Calculated properties

HSE06 gives the (11-20) face of ordered CdSe0.75Te0.25 (R3m, #160) (t_film = 10.9 Å) a conduction band minimum below the vacuum level of 4.05 eV. PBEsol gives the (010) surface of SnGeBi2Se5 (Cm) (11.6 Å film) a conduction band minimum below the vacuum level of 3.89 eV. LDA gives the (101) surface of Ag2CdI4 (I-42m) (5.7 Å film) a conduction band minimum below the vacuum level of 3.74 eV. HSE06 gives the (100) face of Nb2MgS4 (Pnnm, #58) (t_film = 5.7 Å) a conduction band minimum below the vacuum level of 3.64 eV. r²SCAN predicts that the (11-20) face of TlBa2PCl2 (P-6m2, #187) (t_film = 6.6 Å) has a conduction band minimum below the vacuum level of 2.41 eV. revTPSS gives the (110) face of NaPSe3 (C2/m, #12) (t_film = 12.0 Å) a conduction band minimum below the vacuum level of 4.06 eV. HSE06 predicts that the (010) face of Pb4MgSe5 (C2/m, #12) (t_film = 8.4 Å) has a conduction band minimum below the vacuum level of 3.23 eV. LDA gives the (100) surface of Cu2AlBS4 (I-4) (10.1 Å film) a conduction band minimum below the vacuum level of 4.87 eV. TASK gives a sheet of PtS2 a conduction band minimum below the vacuum level of 4.36 eV. PBEsol predicts that the (101) face of Mg2GeSe4 (I-42m, #121) (t_film = 15.7 Å) has a conduction band minimum below the vacuum level of 4.46 eV. r²SCAN gives the (10-10) face of lithium chloride (P63/mmc, #194) (t_film = 12.3 Å) a conduction band minimum below the vacuum level of 1.40 eV. PBEsol predicts that the (100) face of ordered PbS0.2Se0.6Te0.2 (I4mm, #107) (t_film = 4.3 Å) has a conduction band minimum below the vacuum level of 3.38 eV.